Calculated properties

According to r²SCAN+U, Li4Cr3Sn2V3O16 (space group P1) has an avg. Bader vol. (Li) of 2.9 Å³, an avg. Bader vol. (Cr) of 7.7 Å³, an avg. Bader vol. (Sn) of 10.2 Å³, an avg. Bader vol. (V) of 7.2 Å³ and an avg. Bader vol. (O) of 13.1 Å³. At the r2SCAN level, thorium oxytelluride (space group P4/nmm) shows a valence-band separation E_v1 − E_v2 of 0.00 eV.